Calculated properties

When the first intermediate in the aqueous cleavage of the Hf-O bond of Hf(OH)3-OTi(OH)3 (a cluster model of doped or mixed HfO2) by H2O2 (keeping its O-O bond) (3 further explicit waters, etchant at 1 mol/L, a path on which the metal first binds the new group; at this point: with the bond whole and a new group other than water on the metal) is calculated with ωB97M-V/SMD//B3LYP-D4, the Hf-O Wiberg bond order (bond to the leaving group) is 0.58, the intrinsic atomic orbital charge on the central Hf is 1.68 e and the intrinsic atomic orbital charge on the leaving O is -0.77 e.
We ran ωB97M-V/SMD//B3LYP-D4 on the first transition state in the aqueous cleavage of the Hf-O bond of Hf(OH)3-OZr(OH)3 (a cluster model of doped or mixed HfO2) by H2O2 (keeping its O-O bond) (3 further explicit waters, etchant at 1 mol/L, a path on which the metal first binds the new group; at this point: Hf-O forms) and found that its Hf-O Wiberg bond order (bond to the leaving group) is 0.41, its intrinsic atomic orbital charge on the central Hf is 1.76 e, its intrinsic atomic orbital charge on the leaving O is -0.82 e and its Hf-O Wiberg bond order (forming bond) is 0.05.
We ran ωB97M-V/SMD//B3LYP-D4 on the second transition state in the aqueous cleavage of the Hf-O bond of Hf(OH)3-OHf(OH)3 (a cluster model of HfO2) by HF (3 further explicit waters, etchant at 1 mol/L, a path on which the metal first binds the new group; at this point: Hf-O breaks and H transfer) and found that its Hf-O Wiberg bond order (bond to the leaving group) is 0.07, its intrinsic atomic orbital charge on the central Hf is 1.81 e and its intrinsic atomic orbital charge on the leaving O is -0.85 e.
When the third transition state in the aqueous cleavage of the Hf-O bond of Hf(OH)3-OHf(OH)3 (a cluster model of HfO2) by F⁻ (1 further explicit water, etchant at 1 mol/L, a path on which the metal first binds the new group; at this point: Hf-O breaks) is calculated with ωB97M-V/SMD//B3LYP-D4, the Hf-O Wiberg bond order (bond to the leaving group) is 0.11, the intrinsic atomic orbital charge on the central Hf is 1.76 e and the intrinsic atomic orbital charge on the leaving O is -0.85 e.